DFT results

Formula  Case  Method  H–O bond length at the defect [angstrom]  d(H···O) from the defect H to the closest acceptor it faces [angstrom]  Total spin moment m_spin [Bohr magnetons]
tetragonal germanium oxide  pair made of an As-for-Ge substitution and a H interstitial, charge state 0, C1 symmetry  r2SCAN meta-GGA  0.981  1.906  0